Calculated properties

O-vacancy defect near the HfO₂(100) (orthorhombic)/SiO₂ (amorphous) interface, distance to interface 2 = 3.3 Å, in a-SiO₂, Si coordination number 2 by TASK (remark: one site in one model; shallow levels aren't counted) -> stable charge with the Fermi level at the VBM of orthorhombic HfO2 2 e, stable charge with the Fermi level at the CBM of orthorhombic HfO2 0.00 e